Q: What does PBEsol give for MgGeN2 (space group #122)?
A: The bulk modulus B0 is 157 GPa.